When NbIr(110) [P4/mmm]/Cu(100) [Fm-3m] is calculated with r2SCAN+rVV10, the work of separation is 3.98 J/m², the shortest distance across is 2.49 Å and the contact potential is 0.07 eV.

When O-terminated PtCoO2(0001) (delafossite structure) covered by CuZn(110) is calculated with r2SCAN+rVV10 (remark: this method failed its lab check), the work of separation is 2.83 J/m², the work of adhesion (at most twice the metal's surface energy) is 2.83 J/m² and the contact angle is 41 degrees.

We ran r2SCAN+rVV10 on Zn2SnO4(010) [Imma] [spinel (110)]/Cu2CdGeSe4(001) [I-42m] and found that its work of separation is 0.66 J/m², its shortest distance across is 1.94 Å and its interface dipole is 0.36 eV.

When AlP(110) [F-43m]/SrMg2As2(0001) [P-3m1] is calculated with r2SCAN+rVV10, the work of separation is 0.90 J/m², the shortest distance across is 2.45 Å and the interface dipole is 1.57 eV.

We ran r2SCAN+rVV10 on P63/mcm Ti5Si3(10-10) on Ia-3 Y2O3(110) (remark: this method failed a lab check: work of separation) and found that its work of separation is 2.10 J/m².

When P31c Si3N4(10-10) on Fm-3m CsH(110) is calculated with r2SCAN+rVV10, the work of separation is 2.06 J/m², the shortest distance across is 1.49 Å and the interface dipole is 1.46 eV.

When Ta(110) on TiSi-ended Ti5Si3(0001) (Mn5Si3 structure) is calculated with r2SCAN+rVV10, the work of separation is 4.24 J/m², the work of adhesion (at most twice the metal's surface energy) is 4.24 J/m², the contact angle is 61 degrees and the spacing is 1.91 Å.

We ran r2SCAN+rVV10 on Pm-3m RuAl(110) on Cmm2 V2MoO8(010) (remark: this method failed a lab check: work of separation) and found that its work of separation is 1.99 J/m².

We ran r2SCAN+rVV10 on Ba2MgWO6(111) [Fm-3m]/CaPdF6(01-12) [R-3] and found that its work of separation is 1.10 J/m², its shortest distance across is 1.96 Å and its interface dipole is -2.67 eV.

When GaP(110) [F-43m]/Lu2WO6(001) [P2/c] is calculated with r2SCAN+rVV10, the work of separation is 1.43 J/m², the shortest distance across is 1.87 Å and the interface dipole is 0.96 eV.

We ran r2SCAN+rVV10 on Bi4Se3(0001) [R-3m]/SrCO3(100) [Pnma] (remark: this method failed a lab check: work of separation) and found that its work of separation is 0.27 J/m².

When P-6m2 WN(0001) on P63/mmc InGaO3(0001) is calculated with r2SCAN+rVV10 (remark: this method failed a lab check: work of separation), the work of separation is 3.29 J/m².

We ran r2SCAN+rVV10 on I4/mmm La2O2Te(103) on Amm2 KNbO3(010) and found that its work of separation is 1.05 J/m², its shortest distance across is 2.06 Å and its interface dipole is -0.65 eV.

We ran r2SCAN+rVV10 on I41/a SrWO4(112) on I-42d CuAlSe2(101) and found that its work of separation is 0.74 J/m², its shortest distance across is 1.78 Å and its interface dipole is -1.07 eV.

When Pm-3m Cu3Au(111) on P63/mmc MoSe2(0001) is calculated with r2SCAN+rVV10 (remark: this method failed a lab check: work of separation), the work of separation is 0.74 J/m².

We ran r2SCAN+rVV10 on InGaP2(112) [P-4m2] [zincblende (110)]/InGaSb2(100) [P-4m2] [zincblende (110)] and found that its work of separation is 0.73 J/m², its shortest distance across is 2.55 Å and its interface dipole is 0.38 eV.

When Pnma LaYO3(110) on I-42d ZnSiAs2(100) is calculated with r2SCAN+rVV10, the work of separation is 1.46 J/m², the shortest distance across is 1.65 Å and the interface dipole is -2.29 eV.

When BiO2(11-1) [C2/c]/SnO2(110) [P4_2/mnm] is calculated with r2SCAN+rVV10, the work of separation is 0.71 J/m², the shortest distance across is 2.08 Å and the interface dipole is -1.60 eV.

We ran r2SCAN+rVV10 on P63/mmc Hf(10-10) on P3121 Se(10-10) (remark: this method failed a lab check: work of separation) and found that its work of separation is 4.83 J/m².

We ran r2SCAN+rVV10 on C2/c Nb2O5(001) on Cmc21 Ag2GeS3(100) and found that its work of separation is 0.23 J/m², its shortest distance across is 2.57 Å and its interface dipole is -0.01 eV.

When NiSi(011) (MnP structure) covered by Ag(111) is calculated with r2SCAN+rVV10, the work of separation is 2.21 J/m², the work of adhesion (at most twice the metal's surface energy) is 2.21 J/m², the contact angle is 39 degrees and the spacing is 1.95 Å.

We ran r2SCAN+rVV10 on Nb2O5(110) (B-type pentoxide structure) covered by Cu3Au(111) (remark: this method failed a lab check: a work of adhesion's change between two substrates) and found that its work of separation is 0.92 J/m², its work of adhesion (at most twice the metal's surface energy) is 0.92 J/m² and its contact angle is 116 degrees.

When NbB(111) (CrB structure) covered by Ba(110) is calculated with r2SCAN+rVV10, the work of separation is 1.85 J/m², the work of adhesion (at most twice the metal's surface energy) is 0.80 J/m², the contact angle is 0 degrees and the spacing is 2.49 Å.

We ran r2SCAN+rVV10 on BaMoO4(001) [I4_1/a]/AlP(100) [F-43m] and found that its work of separation is 1.40 J/m², its shortest distance across is 1.85 Å and its interface dipole is -2.28 eV.